First-principles data

When BMe3 adsorbed on amorphous Al2O3 with 7.2 OH per nm² (intact molecule, surface coverage 0.90 nm^-2) is calculated with r2SCAN+rVV10 (remark: one small patch, and a learned potential made the glass; the surface is metastable, as it has a lower form), the net Bader charge on the adsorbate is -0.01 e and the vacuum level shift on adsorption is 0.59 eV.
When an O atom (bonded to 2 In, 1 Ga and 1 Zn; 3.24 Å from the defect) at an O vacancy holding one H (charge +1; as H on metal; the missing O was bonded to 3 In; nearest metals In at 1.9 Å, In at 2.2 Å, In at 2.3 Å, Ga at 2.9 Å and Ga at 3.5 Å) in melt-quenched amorphous InGaZnO4 (quench rate 3 K/ps) is calculated with LAK on r2SCAN geometries (remark: such values missed their lab check; a learned potential made the glass; the sign means little, as η is near 1), the quadrupole coupling C_Q of ¹⁷O is 1.57 MHz.